[r²SCAN+rVV10] RuZnTlCl6 (space group P312, no. 149): d_NN(Ru–Cl) = 2.36 Å, d_NN(Zn–Cl) = 2.45 Å, d_NN(Tl–Cl) = 3.13 Å
[r2SCAN] PdZrMg (space group P-62m, no. 189): ε″ (interband, 0.5 eV) = 99, ε″ (interband, 0.75 eV) = 42, ε″ (interband, 1 eV) = 35, ε″ (interband, 1.25 eV) = 34, ε″ (interband, 1.5 eV) = 35, ε″ (interband, 2 eV) = 18
[r²SCAN+rVV10 shifted to the HSE06 gap] AmFrCl6 (space group R-3m, no. 166): computed absorption onset energy minus bandgap = 0.33 eV, direct-transition absorption onset at α = 10 × 10⁴ cm⁻¹ = 2.07 eV, direct-transition absorption coefficient α(589 nm) = 13 per μm, ideal solar cell efficiency for a 0.5 μm thick absorber with direct absorption only = 21.7 %
[r2SCAN] Ca2Cu4AlSi3 (space group P-4m2): unscreened Drude ħω_p = 5.83 eV, unscreened plasma energy (minimum over polarisation directions) = 5.77 eV, lowest plasmon energy ħω_pl = 15.15 eV, plasmonic FOM (−Re ε/Im ε) at 633 nm = 0.41, solar absorptance of an opaque sample = 37 %, luminous transmittance of a 10 nm thick film = 40 %